Computed values

We ran DFT (LDA) on ZrNb3Mo2C3 (space group P3m1) and found that its DOS near EF (about ±0.2 eV) is 0.501 states/eV per atom. We ran DFT (r2SCAN) on Ni3Fe5 (space group Cmm2) (at p = 12 GPa) and found that its DOS near EF (about ±0.2 eV) is 0.654 states/eV per atom, its spin polarization near EF is -55.09 % and its maximum spin magnetic moment on a single atom is 2.783 Bohr magnetons. We ran SevenNet-0+D3(BJ) (machine-learned potential) on MgBi2TiO6 (space group R-3) and found that its cell volume per atom is 12.3 Å^3/atom. We ran MACE-MPA-0 (machine-learned potential) on GST124 (GeSb2Te4) (space group I-4m2) (at p = 0.5 GPa) and found that its cell volume per atom is 31.7 Å^3/atom. We ran DFT (LDA) on Na3BiO4 (space group I-42m) and found that its me* is 0.47 m0. When MgCd2O3 (space group P3m1) is calculated with DFT-PBEsol, the calculated lowest direct bandgap is 0.212 eV. When CrGaO3 (space group R32) (+2.25% biaxial strain in the (0001) plane) is calculated with DFT-PBEsol, the me* is 3.05 m0. When BaSrHfTiO6 (space group P42/mmc) is calculated with DFT-PBE, the crystal density is 6.683 g/cm^3, the ⟨dNN⟩ is 2.183 Å, the lattice parameter along the a axis is 5.758 Å and the c is 8.204 Å. When SnGe (space group C2/m) (under biaxial strain of +0.75% in the (001) plane) is calculated with PET-OMAD-S (machine-learned potential), the cell volume per atom is 22.7 Å^3/atom. We ran DFT-PBEsol on Sn2SeTe (space group R-3m) and found that its formation energy from the elements is -0.36 eV/atom. We ran DFT-PBE on HgZnSe2 (space group P3m1) (+1.6% equibiaxial strain in (10-10), other strain components zero) (remark: doubtful: the gap is so narrow that the bands may be crossed or inverted) and found that its calculated band gap Eg is 0.02 eV. When Mg5ZnO6 (space group C2/m) (+2.4% biaxial strain in the (001) plane) is calculated with PBE+D3 (remark: doubtful), the hole effective mass (harmonic mean over directions) is 2.117 m0.